* Al2As3In4N3 (space group Amm2, #38): PET-OMAD-S (machine-learned potential) (remark: doubtful: it includes the strain energy of another functional's geometry) ΔEf 0.10 eV atom⁻¹
* Sr2Pd4As3Bi (space group P-4m2): PET-MAD-S 1.6 (machine-learned potential) lowest zone-centre optic mode frequency (negative when imaginary) 40.18 cm-1
* NiTi (space group P-3), +1% uniaxial strain along [0001], other dimensions held: HSE06 computed electronic band gap 0.00 eV [expt.: unstrained NiTi (austenite, Pm-3m): band gap 0 eV (metallic, no gap)]
* S4Te2Zr3 (space group P3m1, #156), at 1.5 GPa: r2SCAN DOS within ~0.2 eV of EF 0.216 states/eV per atom
* Al2B2In3N7 (space group I4mm, #107), at 6 GPa: PET-MAD-S 1.6 (machine-learned potential) volume per atom 10.0 Å^3/atom
* PoSe2 (space group C2/m, #12): optB88-vdW lowest zone-centre optic mode frequency (negative when imaginary) 28.34 cm-1
* LaNi (space group Cmcm, #63), +2% biaxial strain in the (001) plane: HSE06 computed electronic band gap 0.00 eV [expt.: unstrained LaNi (Cmcm): band gap 0 eV (a metal, no gap)]
* Hg6S5Te (space group R3, #146): PBEsol volume per atom 26.9 Å^3/atom